Computed values

Na2Se3 in Cmc21 by vdW-DF-cx → mean electron effective mass 0.34 electron masses
rhombohedral Bi2SeTe2 in R3m, nanosheet, 3-layer stack by rev-vdW-DF2 (remark: doubtful) → electron affinity 5.6 eV
(11-20)-oriented trigonal Ga2AlAsSb2 surface in P3m1, 6.4 Å slab by r2SCAN → surface energy 0.6 J/m²
(10-10)-oriented trigonal ZrTa2C3 surface in P-3m1, 5.6 Å slab by PBE → work function 4.5 eV
YIn2GaN4 in Cm, (010) surface, 7.1 Å film by r2SCAN → mean distance to the nearest neighbour 2.012 Å, distance between the film's outermost nuclei 5.831 Å, shortest distance between two atoms 1.850 Å
HfZr, slab model of the (11-20) surface, ~8 Å thick, outermost Hf replaced by Ga by r2SCAN → density of states within about 0.2 eV of the Fermi level 1.202 states/eV per atom
rhombohedral Sb in R-3m, Pb substituting for Sb, under -1% of biaxial strain in the (0001) plane, 12.5% Pb by PBEsol → density of states within about 0.4 eV of the Fermi level 0.348 states/eV per atom
rhombohedral GeSiCSn in R3m, neutral Sn-on-Si antisite, calculated in a cell of 28 atoms by WC → density of states within about 0.4 eV of the Fermi level 0.072 states/eV per atom
AgCuAl3 in P3m1, neutral Cu-on-Ag antisite, 30-atom cell by r2SCAN → mean outward shift of the defect site's first shell of neighbours -0.067 Å, largest shift of a host atom 0.120 Å
(010)-oriented C54 titanium digermanide surface in Fddd, 4.3 Å slab by PBEsol → density of states within about 0.2 eV of the Fermi level 0.727 states/eV per atom
orthorhombic TaNbAsP in Imm2, neutral P vacancy, 36 atoms per supercell, pure elements as reference by r2SCAN+rVV10 → formation energy 4.8 eV
rhombohedral Ga3AlAsSb3 in R3m, neutral Al-on-Sb antisite (site 2 of 3), 32 atoms per supercell, pure elements as reference by SevenNet-l3i5 (machine-learned potential) → formation energy 0.6 eV
(100)-oriented orthorhombic Hf3ZrN4 surface in Imm2, 4.7 Å slab by MACE-MPA-0 (machine-learned potential) → surface energy 2.2 J/m²
Li2Fe2CS in P4mm, As substituting for C, 1 in 4 by SevenNet-0 (machine-learned potential) (remark: doubtful: it relaxed to a cell whose proportions differ from the given one's by over 8%) → substitution energy -1.8 eV
(0001)-oriented 4H hexagonal metallic silver surface, 11.8 Å slab by PW91 → work function 4.6 eV [experiment: Ag (Fm-3m): work function = 4.5 eV (value at 0 K)]
orthorhombic GaAl7 in Cmmm, neutral Ga vacancy, calculated in a cell of 32 atoms by PBEsol → density of states within about 0.4 eV of the Fermi level 0.408 states/eV per atom